{"formula": "C9H3FMn2O6", "sg": "C2/c, no. 15", "xc": "r2SCAN+rVV10", "highest spin moment in any atom-centred sphere [μB]": 4.09, "avg. spin splitting (VBM − 1 eV to VBM) [eV]": 0.018, "average spin splitting in the lowest 1 eV of unoccupied states [eV]": 0.014, "energy difference E_non-AM − EAM between the most stable non-altermagnetic and altermagnetic orders [meV per magnetic atom]": 0.0}
{"formula": "Pd2PuLaAs2O2", "sg": "P4mm, no. 99", "xc": "r²SCAN", "highest spin moment in any atom-centred sphere [μB]": 4.35}